| compound | space group | case | theory | result |
|---|---|---|---|---|
| CuAuSe (copper gold selenide) | Pbcm | - | r2SCAN+rVV10 | formation energy -0.1 eV/atom |
| V3CP | Pnma | - | r²SCAN | bulk modulus 236 GPa |
| Cu7MnFe10O24 | C2/m | - | r²SCAN | volume 10 Å³/atom |
| Si2O3F2 | P6mm | - | r²SCAN | volume 17 Å³/atom |
| Mg2Zn2SiN4 | P-1 | no spin | r²SCAN | volume 11 Å³/atom |
| Zr2Zn2Sn intermetallic | C2/m | - | r²SCAN | density 7.38 g/cm³; energy above competing phases 55 meV/atom; cohesive energy 3.95 eV/atom; states at Fermi level 0.45 per eV per atom |
| CuVMoI6 (copper vanadium molybdenum iodide) | Fdd2 | - | r2SCAN+U+rVV10 | shear modulus 7 GPa; Young's modulus 19 GPa |
| NiCo2S6 (nickel cobalt sulfide) | Pbca | - | r²SCAN | formation energy -0.4 eV/atom |
| Th4Pt4CdBi intermetallic | P4/m | - | r²SCAN | density 13.81 g/cm³; energy above competing phases -12 meV/atom; cohesive energy 6.13 eV/atom; states at Fermi level 0.53 per eV per atom |
| SrZnSn5 intermetallic | Pbam | - | r²SCAN | density 5.74 g/cm³; energy above competing phases 21 meV/atom; cohesive energy 3.05 eV/atom; states at Fermi level 0.03 per eV per atom |
| PbOs2O6 | P-31m | - | r²SCAN | largest atomic moment 1.14 μB; magnetisation 0.00 T; lead of parallel spins over the best other order -279 meV per magnetic atom |
| Pt2MoO7 | C2 | (110) surface | r²SCAN | surface energy 1.3 J/m2 |
| TiCu3P2 (titanium copper phosphide) | P4/nmm | - | r2SCAN+rVV10 | volume 13 Å³/atom |
| Mo2O3 (molybdenum oxide) | Ia-3 | (111) surface | r2SCAN+U | ionization potential 4.4 eV |
| Fe2GaVO6 | Pna21 | - | r2SCAN+U | density 5.15 g/cm³; energy above competing phases 7 meV/atom |
| Mg2VO3 (magnesium vanadium oxide) | C2/m | - | r2SCAN+U | largest atomic moment 2.19 μB; magnetisation 0.00 T; lead of parallel spins over the best other order -197 meV per magnetic atom |
| MoBe2C2 (molybdenum beryllium carbide) | P63/mmc | - | r2SCANh | magnetic moment 0.0 μB/atom |
| In4Os3TcO14 (indium osmium technetium oxide) | R-3m | u: 3.2, j: 0.39, double counting: following, bands: r2scan, kelvin: 600 | r2SCAN+DMFT at 600 K with U = 3.2 eV and J = 0.39 eV | magnetic ions' share of the states at the poorer edge of the gap by DMFT, taken as 0 if there is no gap or a wide band sets it 0.00 % |
| Mg2O(SO4) | I41/amd | - | r2SCAN+U+rVV10 | theoretical band gap 5.5 eV |
| Ba3Tc2O7 (barium technetium oxide) | I4/mmm | - | HSE06 | theoretical band gap 2.9 eV |
| Bi2SiSe5 | P-1 | - | r2SCAN+rVV10 | magnetic moment 0.0 μB/atom |
| ScTaO3S | P-1 | - | r2SCAN+rVV10 | formation energy -3.0 eV/atom |
| WMo2B2 | Cmmm | (061) surface | r²SCAN | surface energy 3.2 J/m2 |
| Fr5InTe4 (francium indium telluride) | I222 | - | r2SCAN+rVV10 | density 5.09 g/cm³; energy above competing phases 40 meV/atom |